DFT results

Calculations on the gas-phase oxidative addition Rh(C2H4)Cp + CH4 → RhH(C2H4)(CH3)Cp with r2SCAN-D4//ωB97X-D3(BJ) (remark: the same calculation in ωB97M-V missed its lab check on transition metals' reaction enthalpies) yield a reaction enthalpy at 298 K of -49.3 kJ/mol.